Computed values

Si3N4 (trisilicon tetranitride) (P6_3/m), isostructural with β-Si3N4, [2-1-10] tensile strain under uniaxial stress conditions by RPBE (remark: the same calculation in r2SCAN missed its lab check) => ideal tensile strength (first peak of the true stress) 51.9 GPa
bcc Mo Σ9(114)[1-10] symmetric tilt grain boundary containing interstitial B, one B atom per 0.21 nm² of GB area, tension normal to the GB at 0 K, lateral lattice parameters fixed, 36-site bicrystal, minimum width 4.5 Å, GB spacing 14 Å by RPBE (remark: not checked against measurements; usually a few % past an instability) => ideal tensile strength (the highest normal stress) 36.3 GPa
GaAs (F-43m), ordered alloy with C on 1 of 8 Ga sites, neutral Ga7CAs8 cell of symmetry F-43m, in tension along [111], other stresses relaxed by r²SCAN (remark: not checked against measurements; the structure may change to another form before the highest stress; the functionals may not fail in the same way; run without spin, though a magnetic state lies lower at the highest stress; earlier instabilities weren't tested) => ideal tensile strength (first peak of the true stress) 10.2 GPa, engineering tensile strain at the peak stress 20 %, change in the ideal tensile strength from the pure host's -22.7 %
GaN (gallium mononitride) (P6_3mc), wurtzite phase, under uniaxial tensile stress in the [2-1-13] direction by RPBE (remark: the same calculation in r2SCAN missed its lab check) => ideal tensile strength (first peak of the true stress) 29.5 GPa
Ti (titanium) (P6_3/mmc), stretched along [0001], otherwise unconstrained by RPBE (remark: the same calculation in r2SCAN missed its lab check; in r2SCAN the structure is unstable, or nearly so, even before it's strained; another distortion may set in much earlier; sensitive to the electronic smearing; earlier instabilities weren't tested) => ideal tensile strength (first peak of the true stress) 22.3 GPa
the Σ3 (111)[1-10] symmetric tilt grain boundary in CsCl-type NiAl, pulled along its normal at 0 K with the lateral lattice held, 32-site bicrystal 4.0 Å across at its narrowest with boundaries 14 Å apart, 450 eV cutoff by RPBE (remark: not checked against measurements; usually a few % past an instability) => ideal tensile strength (the highest normal stress) 20.6 GPa
Ge (germanium) (Fd-3m), relaxed [100] tensile loading at a fixed hydrostatic pressure of −2 GPa, stress and strain measured from equilibrium at that pressure by r²SCAN (remark: not checked against measurements) => ideal tensile strength (first peak of the true stress) 16.4 GPa, engineering tensile strain at the peak stress 27.5 %
Ga substituting for Ag at the Σ5 (310)[001] symmetric tilt grain boundary in fcc Ag, one Ga atom per 0.27 nm² of boundary, pulled along its normal at 0 K with the lateral lattice held, 40-site bicrystal 4.1 Å across at its narrowest with boundaries 13 Å apart by RPBE (remark: not checked against measurements; usually a few % past an instability) => ideal tensile strength (the highest normal stress) 6.5 GPa
Si (elemental silicon) (Fd-3m), stretched along [210], otherwise unconstrained by HSE06 on r²SCAN geometries (remark: the same calculation in r2SCAN missed its lab check; a rough estimate, from a coarse k-mesh) => ideal tensile strength (estimated at r2SCAN's peak strain) 21.9 GPa
AlN (aluminium nitride) (P6_3mc), wurtzite phase, under uniaxial tensile stress in the [10-11] direction by PBEsol (remark: the same calculation in r2SCAN missed its lab check) => ideal tensile strength (first peak of the true stress) 43.6 GPa
Cu (copper) (Fm-3m), pulled along [111] under a steady isostatic pressure of 4 GPa, otherwise free to deform, stress and strain zeroed after pressurization by PBEsol (remark: not checked against measurements; in r2SCAN an instability sets in before the peak) => ideal tensile strength (first peak of the true stress) 29.4 GPa, engineering tensile strain at the peak stress 25 %
AlAs (aluminium arsenide) (F-43m), stretched along [111], otherwise unconstrained by PBEsol (remark: the same calculation in r2SCAN missed its lab check) => ideal tensile strength (first peak of the true stress) 14.5 GPa